formula  space group  theory  theoretical least direct gap [eV]
Na3Si2B6  P-3m1, #164  HSE06  1.71